First-principles data

When Re_Hf in m-HfO2 (spin state with total moment 1 μB for defect charge +2 and 2 μB for defect charge +1) is calculated with HSE06 + one-dimensional multiphonon theory (remark: the host also self-traps holes; from an extrapolated curve; such values missed their lab check badly, and real capture can be far faster), the direct MPE hole capture cross section at room temperature (initial charge +1) is 9.9e-21 cm², the direct MPE hole capture cross section at 150 K (initial charge +1) is 5.4e-22 cm², the direct MPE hole capture cross section at 450 K (initial charge +1) is 6.2e-20 cm², the C_p (300 K, direct multiphonon capture, defect charge q = +1 before capture) is 6.5e-14 cm³/s and the E_a of the hole-capture cross-section σ_p(T) around 300 K (initial charge state q = +1) is 0.12 eV.

When Si_N in AlN (spin state with total moment 2 μB for defect charge +1 and 1 μB for defect charge 0) is calculated with r2SCAN + one-dimensional multiphonon theory with HSE06 coupling (remark: from an extrapolated curve; other routes probably dominate; depends on where the coupling is taken; such values missed their lab check badly, and real capture can be far faster), the direct MPE hole capture cross section at room temperature (initial charge 0) is 2.3e-19 cm².

When Si_N in β-Si3N4 (space group P63/m, no. 176) (N site type: 3 × Si at mean 1.74 Å, spin polarization 1 μB at q = 0 and 0 μB at q = -1, metastable minimum used for q = 0) is calculated with HISS + one-dimensional multiphonon theory with HSE06 coupling (remark: one charge is never the lowest (negative U); from an extrapolated curve; other routes probably dominate; depends on where the coupling is taken; such values missed their lab check badly, and real capture can be far faster), the direct MPE hole capture cross section at room temperature (initial charge -1) is 2.7e-23 cm².

We ran HSE06 + one-dimensional multiphonon theory on F_i-H_i in InGaZnO4 (space group P2/m, no. 10) (ordered cations, spin moment of 1 μB in the +1 charge state and 0 μB in the 0 charge state) (remark: the same atoms are lower as another defect; from an extrapolated curve; other routes probably dominate; such values missed their lab check badly, and real capture can be far faster) and found that its direct MPE hole capture cross section at room temperature (initial charge 0) is 1.4e-17 cm², its direct MPE hole capture cross section at 150 K (initial charge 0) is 6.4e-18 cm², its direct MPE hole capture cross section at 450 K (initial charge 0) is 1.9e-17 cm², its C_p (300 K, direct multiphonon capture, defect charge q = 0 before capture) is 1.1e-10 cm³/s and its E_a of the hole-capture cross-section σ_p(T) around 300 K (initial charge state q = 0) is 0.03 eV.

When Ru_i in GaN (μ_tot(q = +1) = 1 μB, μ_tot(q = 0) = 0 μB, q = 0 in a metastable atomic configuration) is calculated with r2SCAN + one-dimensional multiphonon theory with HSE06 coupling (remark: one charge is never the lowest (negative U); one charge would lose its carrier to a band; other routes probably dominate; such values missed their lab check badly, and real capture can be far faster), the direct multiphonon-emission cross section for conduction-band electron capture at room temperature, q = +1 is 2.6e-20 cm².

We ran HSE06 + one-dimensional multiphonon theory on vanadium on the Si site in low quartz (SiO2) (spin state with total moment 1 μB for defect charge 0 and 2 μB for defect charge -1) (remark: such values missed their lab check badly, and real capture can be far faster) and found that its direct multiphonon-emission cross section for conduction-band electron capture at room temperature, q = 0 is 1.7e-19 cm², its direct multiphonon-emission cross section for conduction-band electron capture at 150 K, q = 0 is 9.9e-20 cm², its direct multiphonon-emission cross section for conduction-band electron capture at 450 K, q = 0 is 4.3e-19 cm², its direct multiphonon rate coefficient for electron capture at room temperature into the defect with initial charge q = 0 is 2.9e-12 cm³/s and its local Arrhenius activation energy of the electron-capture cross-section σ_n at about 300 K, trap charge 0 before capture is 0.04 eV.

When Be_C in 4H-SiC (space group P63mc, no. 186) (at the k site of C, total magnetic moment 1 μ_B for q = -1 and 0 μ_B for q = -2) is calculated with r2SCAN + one-dimensional multiphonon theory with HSE06 coupling (remark: the same atoms are lower as another defect; such values missed their lab check badly, and real capture can be far faster), the direct multiphonon-emission cross section for conduction-band electron capture at room temperature, q = -1 is 6.3e-20 cm².

We ran r2SCAN + one-dimensional multiphonon theory with HSE06 coupling on Os_Al in α-Al2O3 (space group R-3c, no. 167) (spin state with total moment 1 μB for defect charge 0 and 0 μB for defect charge -1) (remark: such values missed their lab check badly, and real capture can be far faster) and found that its direct multiphonon-emission cross section for conduction-band electron capture at room temperature, q = 0 is 2.8e-22 cm².

When Mo_Zr in monoclinic ZrO2 (space group P21/c, no. 14) (spin state with total moment 1 μB for defect charge +1 and 2 μB for defect charge 0) is calculated with DD-r2SCAN + one-dimensional multiphonon theory with HSE06 coupling (remark: from an extrapolated curve; other routes probably dominate; such values missed their lab check badly, and real capture can be far faster), the direct multiphonon-emission cross section for conduction-band electron capture at room temperature, q = +1 is 2e-22 cm².

We ran r2SCAN + one-dimensional multiphonon theory with HSE06 coupling on Se on Si's site next to a vacancy of Si in diamond cubic Si (space group Fd-3m) (net spin 2 μB at charge 0 and 1 μB at charge -1) (remark: the spin is unsure; one charge would lose its carrier to a band; from an extrapolated curve; other routes probably dominate; such values missed their lab check badly, and real capture can be far faster) and found that its direct MPE hole capture cross section at room temperature (initial charge -1) is 2.4e-23 cm².

When Cd_Si in zinc-blende Si0.5Ge0.5 (ordered compound, not a random alloy, M_tot(q = 0) = 2 μB, M_tot(q = -1) = 1 μB) is calculated with HSE06 + one-dimensional multiphonon theory (remark: the spin is unsure; from an extrapolated curve; other routes probably dominate; such values missed their lab check badly, and real capture can be far faster), the direct MPE hole capture cross section at room temperature (initial charge -1) is 1.6e-15 cm², the direct MPE hole capture cross section at 150 K (initial charge -1) is 2.7e-16 cm², the direct MPE hole capture cross section at 450 K (initial charge -1) is 4.6e-15 cm², the C_p (300 K, direct multiphonon capture, defect charge q = -1 before capture) is 2.8e-08 cm³/s and the E_a of the hole-capture cross-section σ_p(T) around 300 K (initial charge state q = -1) is 0.07 eV.

When V_O-V_O in beta-Ga2O3 (O sites: CN = 3 to Ga, d_avg = 1.91 Å, and CN = 3 to Ga, d_avg = 1.87 Å, M = 0 μB (q = +2), 1 μB (q = +1)) is calculated with HSE06 + one-dimensional multiphonon theory (remark: one charge is never the lowest (negative U); from an extrapolated curve; near or past the s-wave limit, so it only shows fast capture; such values missed their lab check badly, and real capture can be far faster), the direct multiphonon-emission cross section for conduction-band electron capture at room temperature, q = +2 is 1.8e-13 cm², the direct multiphonon-emission cross section for conduction-band electron capture at 150 K, q = +2 is 1.8e-13 cm², the direct multiphonon-emission cross section for conduction-band electron capture at 450 K, q = +2 is 1.6e-13 cm², the direct multiphonon rate coefficient for electron capture at room temperature into the defect with initial charge q = +2 is 4e-06 cm³/s and the local Arrhenius activation energy of the electron-capture cross-section σ_n at about 300 K, trap charge +2 before capture is 0.00 eV.

We ran DD-r2SCAN + one-dimensional multiphonon theory with HSE06 coupling on Pt_Hf in ordered Hf0.5Zr0.5O2 (space group Pc, no. 7) (μ_tot(q = -1) = 1 μB, μ_tot(q = -2) = 0 μB, q = -2 in a metastable atomic configuration) (remark: one vibration describes it poorly; such values missed their lab check badly, and real capture can be far faster) and found that its direct multiphonon-emission cross section for conduction-band electron capture at room temperature, q = -1 is 1.3e-20 cm².

We ran DD-r2SCAN + one-dimensional multiphonon theory with HSE06 coupling on V_Hf in hafnon (HfSiO4) (spin state with total moment 0 μB for defect charge -2 and 1 μB for defect charge -3) (remark: a lower electronic state was found; one charge is never the lowest (negative U); one vibration describes it poorly; near or past the s-wave limit, so it only shows fast capture; such values missed their lab check badly, and real capture can be far faster) and found that its direct MPE hole capture cross section at room temperature (initial charge -3) is 2.4e-12 cm².